Calculated properties

formula; system; method; remark; result
amorphous Ga-Zn mixed oxide with a molar Ga-to-Zn ratio of 5:1; "Ga atom (bonded to 5 O; 3.20 Å from the defect) at an O vacancy (charge +2; the missing O was bonded to 3 Ga; nearest metals Ga at 1.8 Å, Ga at 2.0 Å, Ga at 2.4 Å, Ga at 3.2 Å and Ga at 3.2 Å)"; HSE06 on r2SCAN geometries; "such values missed their lab check; a learned potential made the glass"; ⁷¹Ga quadrupolar coupling constant C_Q -19.1 MHz
Ga2O3 in the amorphous phase; "Ga atom (bonded to 4 O; 3.55 Å from the defect) at an O vacancy (charge +2; the missing O was bonded to 3 Ga; nearest metals Ga at 1.7 Å, Ga at 2.1 Å, Ga at 2.8 Å, Ga at 3.1 Å and Ga at 3.6 Å)"; LAK on r2SCAN geometries; "such values missed their lab check; a learned potential made the glass; includes a lasting rearrangement of the glass"; ⁷¹Ga quadrupolar coupling constant C_Q 18.1 MHz
amorphous Ga-Zn oxide (Ga:Zn = 1:2); Ga atom (bonded to 4 O at 1.81 to 1.88 Å) (the higher in coupling of 2 such), defect-free, quenched sample 3; HSE06 on r2SCAN geometries; "such values missed their lab check; a learned potential made the glass"; ⁷¹Ga quadrupolar coupling constant C_Q 12.5 MHz
amorphous In-Ga mixed oxide with a molar In-to-Ga ratio of 1:5; "Ga atom (bonded to 5 O; 3.26 Å from the defect) at interstitial H (charge -1; as a hydroxyl; nearest metals Ga at 2.5 Å, In at 2.7 Å, Ga at 2.7 Å, Ga at 2.9 Å and Ga at 2.9 Å)"; HSE06 on r2SCAN geometries; "such values missed their lab check; a learned potential made the glass; metals trap two of the electrons, and in HSE06 such forms are almost never as stable as charge +1"; ⁷¹Ga quadrupolar coupling constant C_Q 9.2 MHz
amorphous In-Ga mixed oxide with a molar In-to-Ga ratio of 1:2; "Ga atom (bonded to 6 O; to 5 O without the defect; 3.86 Å from the defect) at an O vacancy holding one H (charge -1; as H on metal; the missing O was bonded to 1 In and 3 Ga; nearest metals Ga at 1.7 Å, Ga at 1.9 Å, Ga at 2.2 Å, In at 2.5 Å and Ga at 3.4 Å)"; DFT (r2SCAN); "such values missed their lab check; a learned potential made the glass; it may ionize in a larger cell; metals trap two of the electrons, and in HSE06 such forms are almost never as stable as charge +1"; "⁷¹Ga quadrupolar coupling constant C_Q 14.1 MHz; asymmetry η_Q of the quadrupole coupling tensor 0.87"
amorphous Ga-Zn oxide (Ga:Zn = 2:1); "Ga atom (bonded to 4 O; 2.41 Å from the defect) at interstitial H (charge +1; as a hydroxyl; nearest metals Ga at 2.2 Å, Ga at 2.4 Å, Ga at 2.6 Å, Ga at 3.1 Å and Zn at 3.3 Å)"; DFT (r2SCAN); "such values missed their lab check; a learned potential made the glass"; "⁷¹Ga quadrupolar coupling constant C_Q -14.8 MHz; asymmetry η_Q of the quadrupole coupling tensor 0.26"
amorphous In-Ga mixed oxide with a molar In-to-Ga ratio of 1:1; "Ga atom (bonded to 5 O; 3.93 Å from the defect) at an O vacancy holding two H (charge 0; as two H on metals; the missing O was bonded to 2 In and 1 Ga; nearest metals Ga at 1.7 Å, In at 2.2 Å, In at 2.2 Å, In at 3.6 Å and Ga at 3.7 Å)"; HSE06 on r2SCAN geometries; "such values missed their lab check; a learned potential made the glass"; ⁷¹Ga quadrupolar coupling constant C_Q 20.7 MHz
a-In–Ga–Zn–O with cation ratio In:Ga:Zn = 1:3:2; "Ga atom (neighbours O at 1.81, 1.85, 1.87 and 1.88 Å; nearest metal Ga at 2.79 Å; 3.96 Å from the defect) at an O vacancy (charge +2; the missing O was bonded to 1 In and 2 Ga; nearest metals In at 2.2 Å, Ga at 2.4 Å, Ga at 2.8 Å, Ga at 2.9 Å and Zn at 3.0 Å)"; HSE06 on r2SCAN geometries; "such values missed their lab check; a learned potential made the glass"; "⁷¹Ga quadrupolar coupling constant C_Q -23.7 MHz; asymmetry η_Q of the quadrupole coupling tensor 0.26"
a-In–Ga–Zn–O with cation ratio In:Ga:Zn = 1:4:1; Ga atom (bonded to 4 O at 1.83 to 1.86 Å), quenched structure 4, no defects; HSE06 on r2SCAN geometries; "such values missed their lab check; a learned potential made the glass"; ⁷¹Ga quadrupolar coupling constant C_Q -8.8 MHz
amorphous In-Ga-Zn oxide (In:Ga:Zn = 3:1:2); "Ga atom (with a share of the trapped electrons; neighbours O at 1.91, 1.91 and 1.93 Å; nearest metal Zn at 2.42 Å; 1.98 Å from the defect) at an O vacancy holding one H (charge -1; as H on metal; the missing O was bonded to 1 In, 1 Ga and 2 Zn; nearest metals Ga at 2.0 Å, Zn at 2.1 Å, Zn at 2.1 Å, In at 2.5 Å and Ga at 3.3 Å)"; HSE06 on r2SCAN geometries; "such values missed their lab check; a learned potential made the glass; it may ionize in a larger cell; metals trap two of the electrons, and in HSE06 such forms are almost never as stable as charge +1; the sign means little, as η is near 1"; "⁷¹Ga quadrupolar coupling constant C_Q -18.1 MHz; asymmetry η_Q of the quadrupole coupling tensor 0.85"
amorphous Ga-Zn mixed oxide with a molar Ga-to-Zn ratio of 1:1; "Ga atom (bonded to 4 O; to 5 O without the defect; 2.10 Å from the defect) at an O vacancy holding one H (charge +1; as H on metal; the missing O was bonded to 1 Ga and 3 Zn; nearest metals Zn at 2.0 Å, Zn at 2.0 Å, Ga at 2.1 Å, Zn at 2.1 Å and Ga at 3.2 Å)"; HSE06 on r2SCAN geometries; "such values missed their lab check; a learned potential made the glass"; ⁷¹Ga quadrupolar coupling constant C_Q -21.5 MHz
amorphous In-Ga mixed oxide with a molar In-to-Ga ratio of 2:1; "Ga atom (bonded to 4 O; to 5 O without the defect; 3.99 Å from the defect) at an O vacancy holding one H (charge -1; as H on metal; the missing O was bonded to 1 In and 2 Ga; nearest metals Ga at 1.7 Å, Ga at 1.9 Å, In at 1.9 Å, In at 3.2 Å and In at 3.3 Å)"; LAK on r2SCAN geometries; "such values missed their lab check; a learned potential made the glass; it may ionize in a larger cell; metals trap two of the electrons, and in HSE06 such forms are almost never as stable as charge +1"; ⁷¹Ga quadrupolar coupling constant C_Q -15.5 MHz
a-In–Ga–Zn–O with cation ratio In:Ga:Zn = 2:3:1; "Ga atom (bonded to 4 O; 2.69 Å from the defect) at interstitial H (charge -1; as H on metal; nearest metals Ga at 1.7 Å, Zn at 1.8 Å, Ga at 2.7 Å, Ga at 3.1 Å and In at 3.2 Å)"; LAK on r2SCAN geometries; "such values missed their lab check; a learned potential made the glass; usually not the lowest form at this charge"; ⁷¹Ga quadrupolar coupling constant C_Q -14.9 MHz
a-In–Ga–Zn–O with cation ratio In:Ga:Zn = 2:1:3; "Ga atom (neighbours O at 1.83, 1.93 and 1.93 Å; H at 1.59 Å; nearest metal Zn at 2.80 Å; 1.59 Å from the defect) at an O vacancy holding one H (charge -1; as H on metal; the missing O was bonded to 2 In and 1 Ga; nearest metals Ga at 2.0 Å, In at 2.4 Å, In at 2.4 Å, Zn at 3.1 Å and Ga at 3.1 Å)"; DFT (r2SCAN); "such values missed their lab check; a learned potential made the glass; it may ionize in a larger cell; metals trap two of the electrons, and in HSE06 such forms are almost never as stable as charge +1; includes a lasting rearrangement of the glass"; "⁷¹Ga quadrupolar coupling constant C_Q 25.6 MHz; asymmetry η_Q of the quadrupole coupling tensor 0.53"
InGaZnO4 in a low-density amorphous state at 4.75 g/cm³; "Ga atom (bonded to 4 O; 3.26 Å from the defect) at an O vacancy with one H 4.3 Å away (charge +1; as H on metal; the missing O was bonded to 2 In and 1 Ga; the metals nearest to the vacant site are Ga at 1.9 Å, In at 2.4 Å, In at 2.9 Å, Zn at 3.3 Å and Zn at 4.0 Å)"; LAK on r2SCAN geometries; "such values missed their lab check; a learned potential made the glass"; ⁷¹Ga quadrupolar coupling constant C_Q -19.4 MHz
amorphous In-Ga-Zn oxide (In:Ga:Zn = 5:1:6); "Ga atom (with a share of the trapped electrons; neighbours O at 1.84, 1.86 and 1.94 Å; nearest metal Zn at 2.65 Å; 1.41 Å from the defect) at an O vacancy (charge 0; the missing O was bonded to 1 In, 1 Ga and 2 Zn; nearest metals Ga at 1.4 Å, Zn at 1.6 Å, Zn at 1.7 Å, In at 2.7 Å and Zn at 3.3 Å)"; LAK on r2SCAN geometries; "such values missed their lab check; a learned potential made the glass"; "⁷¹Ga quadrupolar coupling constant C_Q 11.9 MHz; asymmetry η_Q of the quadrupole coupling tensor 0.61"